Calculated properties

* single adsorbed ruthenium atom on (111)-oriented rhodium strained 1.5% in biaxial tension: DFT (PBEsol) (remark: functionals disagree on its spin) nearest Rh neighbor distance in the transition-state geometry of the most favorable hop 2.32 Å, Δz from the clean surface's topmost atom, at the saddle point of the hop with the lowest activation energy 1.76 Å, net Bader charge at the saddle point of the lowest-energy hopping path 0.19 e, unsigned Hirshfeld spin moment of the adatom in the transition state for the easiest hop 1.71 μB